DFT results

## amorphous In-Ga-Zn oxide (In:Ga:Zn = 1:3:6), Ga atom (bonded to 4 O; 2.83 Å from the defect) at an O vacancy holding one H (charge +1; as H on metal; the missing O was bonded to 1 Ga and 3 Zn; nearest metals Zn at 1.8 Å, Zn at 1.9 Å, Zn at 2.3 Å, Ga at 2.8 Å and Zn at 3.3 Å)
HSE06 on r²SCAN geometries results
remark: such values missed their lab check; a learned potential made the glass
⁷¹Ga quadrupole coupling C_Q (eQV_zz/h): 26.5 MHz

## a-In–Ga–Zn–O with cation ratio In:Ga:Zn = 5:1:3, O atom (bonded to 3 In and 1 Zn; 3.12 Å from the defect) (the higher in shift of 2 such) at an O vacancy holding one H (charge +1; as H on metal; the missing O was bonded to 3 In and 1 Zn; nearest metals In at 2.0 Å, In at 2.4 Å, In at 2.5 Å, Zn at 2.9 Å and In at 3.4 Å)
r²SCAN results
remark: not checked against measurements; a learned potential made the glass; the structure isn't a minimum in HSE06; without the cell's charged background, about 0.2 eV higher per unit of positive charge; with the core hole its sign may differ
O 1s XPS binding energy shift (initial-state approximation) referenced to the mean of all O sites in the defect-free film: 0.18 eV
defect-induced initial-state shift in the O 1s binding energy of the same atom: -0.02 eV

## aqueous-phase F⁻ attack that cleaves the Si–N bond of the SiN_x model cluster Si(NH<sub>2</sub>)(OH)<sub>2</sub>-NHSiH<sub>3</sub>, extra explicit waters: 3, etchant: 1 M, mechanism: associative, path: alternative to the lowest found
r²SCAN-D4/SMD//B3LYP-D4 results
remark: this method missed its lab check; ωB97M-V's Si-N barriers are far below those from measured etch rates
activation free energy at 25 °C (largest rise from the reactants or any earlier minimum): 60.3 kJ mol⁻¹

## isolated Ru adatom on W(110) with 25% Cu in the top layer
r²SCAN+rVV10 results
remark: the added element's arrangement is assumed
adatom–surface-atom exchange energy: -0.501 eV

## Si–Ge bond cleavage in Si(GeH<sub>3</sub>)F<sub>2</sub>-GeH<sub>3</sub> (a cluster model of SiGe) by F⁻ in aqueous solution, 3 additional explicit H₂O, etchant at 1 mol L⁻¹, associative reaction path
r²SCAN-D4/SMD//B3LYP-D4 results
remark: this method missed its lab check; ωB97M-V's barriers for Ge and SiGe are far above those from measured etch rates
activation free energy at 25 °C (largest rise from the reactants or any earlier minimum): 43.4 kJ mol⁻¹
log10(k<sub>Eyring</sub>/s⁻¹) per bond at 25 °C with 1 mol/L etchant: 5.2

## interstitial oxygen in amorphous indium gallium zinc oxide (In:Ga:Zn = 1:3:2), at a site where it rests at charge 0 as a peroxide ion, with O bonded to Ga at 1.87 Å, Zn at 2.07 Å, and O bonded to In at 2.19 Å, In at 2.25 Å, Fermi level at the conduction band minimum, against ½O2
HISS results
remark: a learned potential made the glass; not checked against measurements, and a related check on crystals missed; a single hole may be bound too weakly; one site in one model
energy of formation for charge state -1: 0.08 eV

## Ga-Zn-O in the amorphous phase (Ga:Zn at. ratio 1:1), Zn atom (bonded to 3 O; to 4 O without the defect; 2.64 Å from the defect) at an O vacancy (charge 0; the missing O was bonded to 2 Ga and 2 Zn; nearest metals Zn at 1.7 Å, Ga at 1.8 Å, Ga at 1.8 Å, Zn at 2.6 Å and Zn at 3.1 Å)
HSE06 on r²SCAN geometries results
remark: such values missed their lab check; a learned potential made the glass
⁶⁷Zn quadrupolar coupling constant C_Q: 53.5 MHz

## 4H-SiC:Te (P63mc, [Te] = 3.0×10²¹ cm⁻³, 6.25% of Si sites), periodic array of neutral dopants, site beside 4 C (quasi-cubic), at the undoped r2SCAN lattice, a competing form, moved to the site beside 4 C (hexagonal), site symmetry 3m
r²SCAN results
remark: not checked against measurements
energy relative to the preferred form with site symmetry m: 0.42 eV
avg. NN bond length at the Te atom: 2.116 Å
smallest interatomic separation between Te and its nearest neighbors (NN): 2.023 Å
maximum nearest-neighbor (NN) distance d<sub>max</sub> of Te: 2.396 Å
distance of Te from the ideal lattice position: 0.46 Å

## ZnInGaO<sub>4</sub> (R3m), Y replacing In
DD-RSH-CAM results
remark: the carriers may be the host's own; a charge may not be stable
maximum stable charge state: 2 e

## gaseous AsF5, name: arsenic pentafluoride
ωB97M-V//ωB97X-D3(BJ) results
proportion of F 2p character in the extra electron's orbital in the optimised anion structure: 46 %
proportion of As 4s character in the extra electron's orbital in the optimised anion structure: 30 %
proportion of As 4p character in the extra electron's orbital in the optimised anion structure: 18 %
excess-electron orbital weight outside the occupied free-atom shells (relaxed anion): 4 %
root-mean-square (RMS) radius of the orbital occupied by the extra electron in the geometry-optimized anion: 1.7 Å

## Ga-substituted wurtzite AlN (16.7% cation-site substitution), 0 GPa, Al<sub>40</sub>Ga<sub>8</sub>N<sub>48</sub> quasirandom supercell, single configuration, one polar domain
LDA results
remark: not checked against measurements
elastic constant C<sub>11</sub>: 390 GPa
elastic constant C<sub>12</sub>: 142 GPa
elastic constant C<sub>13</sub>: 109 GPa
elastic constant C<sub>33</sub>: 384 GPa
elastic constant C<sub>44</sub>: 111 GPa

## the gas-phase dissociation Ge(SiH3)4 → Ge(SiH3)3 + SiH3
r²SCAN-D4//ωB97X-D3(BJ) results
remark: not checked against measurements
BDE(0 K): 2.79 eV

## Ca+Zr co-substituted AlN in the zinc blende structure (cation site fractions: Ca 8.33%, Zr 8.33%), fully relaxed, single Al<sub>40</sub>Ca<sub>4</sub>Zr<sub>4</sub>N<sub>48</sub> SQS
PBEsol results
remark: not checked against measurements
energy above the wurtzite phase: 58.7 meV per formula unit

## MgO, P in an interstitial position, net charge +3 e
HSE06 results
on-site spring constant k<sub>min</sub> of phosphorus in the most compliant direction: 39.2 eV/Å²
middle eigenvalue of the on-site force-constant matrix of P: 39.2 eV/Å²
on-site IFC of P (stiffest axis): 51.6 eV/Å²

## sinoite (Si<sub>2</sub>N<sub>2</sub>O), Sb replacing Si, charge 0, spin 1/2, about C1 symmetry, nucleus: Si with 1 O at 1.64 Å and 3 N at 1.71 to 1.73 Å, 3.09 Å from the atom with the most spin
DD-PBE0 on HSE06 geometries results
remark: the isotropic part lacks core polarization
isotropic part of the ²⁹Si hyperfine tensor: 10.5 MHz
anisotropic part b of the silicon-29 hyperfine interaction (where A∥ = a + 2b): -0.90 MHz

## neutral Br atom interacting with a neutral Mo atom in vacuum, lowest-energy state found, ratio of the interatomic potential to the unscreened nuclear repulsion
scalar-relativistic r²SCAN results
remark: not checked against measurements
screening function at r = 1.3 Å: 0.00309
screening function at r = 1.4 Å: 0.00214
screening function at r = 1.5 Å: 0.00145
screening function at r = 1.6 Å: 0.000926
screening function at r = 1.8 Å: 0.000244
screening function at r = 2 Å: -0.000122

## vacancy-compensated La-doped Pca2₁ ZrO<sub>2</sub>, La on 12.5% of cation sites and vacancies on 3.12% of O sites, single-domain (001) epitaxial film at 0% in-plane biaxial strain, single Zr<sub>28</sub>La<sub>4</sub>O<sub>62</sub> SQS, 1 ∥ long axis, 3 ∥ polarization defined relative to the fluorite phase
r²SCAN+rVV10 results
remark: not checked against measurements; the polar phase is strongly distorted
piezoelectric modulus e<sub>33</sub>: -0.36 C/m2
piezoelectric modulus e<sub>31</sub>: -0.15 C/m2
piezoelectric modulus e<sub>32</sub>: -0.70 C/m2
piezoelectric modulus e<sub>15</sub>: 0.17 C/m2
piezoelectric modulus e<sub>24</sub>: 0.76 C/m2

## the gas-phase dissociative electron attachment e⁻ + VOF2 → VOF + F⁻
ωB97M-V//ωB97X-D3(BJ) results
remark: not checked against measurements; unsure, as CCSD(T) disagrees
thermochemical threshold E<sub>th</sub>(0 K): 2.12 eV

## ordered Ge<sub>0.25</sub>Si<sub>0.75</sub> (P-4m2), F replacing Ge, ordered alloy, chemical potentials referenced to the elemental phases
rev-vdW-DF2 with HSE06 band edges results
remark: not checked against measurements
defect formation energy E^f for a mid-gap Fermi level: -0.57 eV
thermodynamically stable charge state at E<sub>F</sub> = E<sub>VBM</sub> + E<sub>g</sub>/2: 0.00 e

## 4H-SiC, Cl–N defect pair (Cl<sub>C</sub>–N<sub>C</sub>), 4H polytype, charge 0, on the C site with 4 Si at 1.88 to 1.90 Å, atom: Cl with 4 Si at 2.18 to 2.69 Å and 1 N at 2.80 Å, part of the defect
r²SCAN results
Cl Bader charge q (ground state): -0.88 e

## Ti-N scission by HCl at an oxidized Ti nitride surface (aqueous, cluster model Ti(OH)<sub>3</sub>-NHTi(OH)<sub>3</sub>), 1 M pre-complexed etchant, +3 explicit H2O, new metal-ligand bond forms first
ωB97M-V/SMD//B3LYP-D4 results
remark: this method missed its lab check; the metal has fewer neighbors than in many solids, so may react far more easily than its film; the metal may hold too few waters; ωB97M-V's barriers on metals are below measured ones; forms with a further bridge, which can be much lower, were left out
activation free energy at 25 °C (largest rise from the reactants or any earlier minimum): 16.8 kJ mol⁻¹
log10 of the pseudo-first-order Eyring rate constant per bond in s⁻¹ at 25 °C and 1 mol/L preassociated etchant: 9.9

## the gas-phase reaction TeH(NHMe) → Te + MeNH2
transition-state theory on ωB97M-V//PBE0-D3(BJ) results
remark: not checked against measurements; the products need a change of spin
log10 of the high-pressure-limit unimolecular rate constant k∞ in s⁻¹ at 200 °C: -3.8
log10 of the high-pressure-limit unimolecular rate constant k∞ in s⁻¹ at 300 °C: -0.8
log10 of the high-pressure-limit unimolecular rate constant k∞ in s⁻¹ at 400 °C: 1.3

## yttrium-doped tetragonal Hf<sub>0.5</sub>Zr<sub>0.5</sub>O<sub>2</sub> (space group P42/nmc) with Y on 6.25% of its cation sites and compensating vacancies on 1.56% of its O sites, coherent with the (111) plane of the polar phase at -3% biaxial strain, in its own most stable orientation, one SQS supercell (Hf<sub>15</sub>Zr<sub>15</sub>Y<sub>2</sub>O<sub>63</sub>)
r²SCAN+rVV10 results
remark: this method missed its lab check; the tetragonal cell is distorted, and is tetragonal only on average
mean static dielectric constant at fixed strain: 20.7
static ε^S<sub>33</sub> in the film frame, fourfold axis at ~55° to the film normal: 18.0
minimum principal static dielectric constant (clamped, constant strain): 15.9
middle eigenvalue of the static dielectric tensor at fixed strain: 20.1
ε<sub>max</sub>^S (static, largest principal value): 25.9

## interstitial molecular O<sub>2</sub> in amorphous indium gallium oxide (In:Ga = 1:2), next to a void, where at charge 0 it settles as molecular O<sub>2</sub> in the triplet state, both O atoms lacking bonds to metal cations
r²SCAN results
remark: a learned potential made the glass; not checked against measurements, and a related check on crystals missed; one site in one model
(0/-) defect level below the bottom of the conduction band: 0.97 eV